At the HSE06 ΔSCF on r2SCAN geometries level, Hf on La's site next to a vacancy of O in hexagonal La2O3 in P-3m1 (charge +3, on the O site with 4 La at 2.37 to 2.45 Å, atom: O with 1 Hf at 2.15 Å and 4 La at 2.64 to 2.83 Å, 2.2 Å from the defect) (remark: such values missed their lab check) shows an O 1s core-level shift relative to the same site in the perfect crystal of 0.70 eV and an O 1s BE shift referenced to the mean over O sites in the pristine host of 0.43 eV.
At the r2SCAN ΔSCF on r2SCAN+rVV10 geometries level, an O atom (in HO2; bonded to H and O; donating an H bond to S) of reacted O3 (split into HO2 (with H from the slab, on S) and HOS (with SH from the slab, on Zn)) on zinc-blende ZnS(110) with one H2S per top-layer Zn, one third dissociated to SH + H (θ = 0.82 nm⁻²) (remark: not checked against measurements; the surface is metastable, as it has a lower form; other products may be lower; less sure, as electrons probably drifted into a level that the hole pulls down) shows an O 1s XPS binding-energy shift relative to O bonded to 2 O in O3 gas of -9.38 eV and a final-state shift ΔE_f of the O 1s level relative to O bonded to 2 O in gaseous O3 of -3.06 eV.
At the HSE06 ΔSCF on r2SCAN geometries level, an O atom (neighbours Ga at 1.87 Å (which has 4 O), Ga at 1.94 Å (3 O), In at 2.21 Å (6 O); 3.27 Å from the defect) at an O vacancy (charge 0; the missing O was bonded to 2 In and 2 Ga; nearest metals Ga at 1.5 Å, Ga at 1.7 Å, In at 2.5 Å, In at 2.7 Å and In at 3.6 Å) in amorphous In-Ga oxide (In:Ga = 3:1) (remark: not checked against measurements; a learned potential made the glass) shows a ΔBE(O 1s) relative to the O mean in the defect-free film of 0.14 eV.
At the r2SCAN ΔSCF on HSE06+D3(BJ) geometries level, an O atom (bonded to 3 Hf at 2.02 to 2.07 Å; 5.0 Å from the defect's centre; 4.8 Å into the amorphous HfO2 from the other interface) at an O vacancy (charge 0; 4.2 Å into the amorphous HfO2 from the interface) in a stack of a-HfO2-coated WS2 monolayer (remark: atoms' shifts narrowly missed their lab check; one small model of the interface) shows a ΔE_B(O 1s) referenced to the average line position inside the a-HfO2 layer without the defect of 0.29 eV.
According to HSE06 ΔSCF, an O atom (bonded to 2 Si at 1.63 to 1.64 Å with an angle of 125°; 2.5 Å from the defect's centre; 1.1 Å into the amorphous SiO2 from the interface) at interstitial H (charge +1; 1.4 Å into the Si0.75Ge0.25 from the interface) in a stack of SiO2/Si0.75Ge0.25(110) strained to Si (remark: atoms' shifts narrowly missed their lab check; one small model of the interface) has a ΔE_B(O 1s) referenced to the average line position inside the a-SiO2 layer without the defect of -0.30 eV.
According to LAK ΔSCF on r2SCAN geometries, an O atom (neighbours Ga at 1.83 Å (which has 4 O), Zn at 2.00 Å (5 O), In at 2.38 Å (6 O), In at 2.38 Å (5 O); 2.33 Å from the defect) at an O vacancy (charge +2; the missing O was bonded to 1 In, 1 Ga and 2 Zn; nearest metals Ga at 2.3 Å, Zn at 2.3 Å, Zn at 2.5 Å, In at 2.6 Å and Zn at 3.1 Å) in amorphous In-Ga-Zn oxide (In:Ga:Zn = 3:2:1) (remark: not checked against measurements; a learned potential made the glass; without the cell's charged background, about 0.2 eV higher per unit of positive charge) has a ΔBE(O 1s) relative to the O mean in the defect-free film of 0.46 eV.
According to HSE06 ΔSCF on r2SCAN geometries, an O atom (neighbours Ga at 1.90 Å (which has 4 O), Ga at 1.91 Å (5 O), In at 2.18 Å (5 O)) in amorphous 1:4:1 indium-gallium-zinc oxide (quenched structure 5, no defects) (remark: not checked against measurements; a learned potential made the glass) has a ΔBE(O 1s) relative to the O mean in the defect-free film of 0.29 eV.
At the RPBE ΔSCF on r2SCAN+rVV10 geometries level, an O atom (bonded to S, and to Mo of the surface) of intact adsorbed MeSO3H on Mo(110), with half a layer of O in threefold hollows (2×1) (coverage 0.89 per nm²) (remark: not checked against measurements; at best metastable, as a reacted form is lower) shows a core-level O 1s binding-energy shift (relative to O bonded to S in gaseous MeSO3H, 1.43 Å from its heavy neighbour, after adding the adsorbate-free surface's work function) of -1.29 eV.
At the HSE06 ΔSCF on r2SCAN geometries level, an O atom (neighbours Zn at 2.00 Å (which has 4 O), In at 2.03 Å (5 O), In at 2.23 Å (6 O), In at 2.39 Å (6 O); 2.11 Å from the defect) at an O vacancy (charge +2; the missing O was bonded to 4 In; nearest metals In at 1.8 Å, In at 2.4 Å, In at 2.9 Å, In at 3.0 Å and Zn at 3.2 Å) in amorphous In-Zn oxide (In:Zn = 5:1) (remark: not checked against measurements; a learned potential made the glass; without the cell's charged background, about 0.2 eV higher per unit of positive charge) shows a ΔBE(O 1s) relative to the O mean in the defect-free film of 0.28 eV.
At the HSE06 ΔSCF on r2SCAN geometries level, the O atom (of those within 4 Å) whose 1s level changes most at an O vacancy (charge 0) in amorphous In-Zn-O with In:Zn = 2:1 (remark: not checked against measurements; a learned potential made the glass; some sites may ionize in a larger cell; some sites aren't minima in HSE06; some sites include a lasting rearrangement of the glass) shows an O 1s core-level shift (CLS) averaged over 23 sites and referenced to the mean O binding energy in the defect-free film of -0.12 eV, an O 1s core-level binding energy shift relative to the O average in the defect-free film (minimum over 23 sites) of -1.03 eV, a highest O 1s core-level shift among 23 sites, relative to the mean O 1s binding energy of the defect-free film of 0.41 eV, a site-to-site variation (1σ) in the O 1s core-level shift across 23 sites of 0.32 eV, an avg. ΔBE(O 1s) (7 sites bonded to 3 In, vs. mean O BE of the defect-free film) of -0.27 eV and a mean core-level binding-energy shift ΔE_B of O 1s (6 sites bonded to 3 In and 1 Zn, zero at the O average of the defect-free film) of 0.12 eV.
At the HSE06 ΔSCF level, an O atom (bonded to 3 Al at 1.78 to 1.83 Å; 2.6 Å from the defect's centre; 2.3 Å into the amorphous Al2O3 from the interface) at an O vacancy (charge 0; at the interface) in a stack of (100)-oriented orthorhombic Hf0.5Zr0.5O2 on amorphous Al2O3 (remark: atoms' shifts narrowly missed their lab check; one small model of the interface; the alloy is an ordered stand-in) shows a defect-induced shift in the O 1s binding energy of the same atom of -0.01 eV.
At the HSE06 ΔSCF level, an O atom (bonded to 1 H at 0.96 Å, 1 Si at 1.67 Å and 1 Hf at 2.43 Å; bonded to the added H; 1.0 Å into the amorphous SiO2 from the interface) at interstitial H (charge +1; 1.3 Å into the amorphous SiO2 from the interface) in a stack of monoclinic HfO2(001) on amorphous SiO2 (remark: atoms' shifts narrowly missed their lab check; one small model of the interface; includes this model's interface dipole) shows a shift in the oxygen 1s binding energy from its average in the interior of the monoclinic HfO2 in the structure without the defect of 3.51 eV.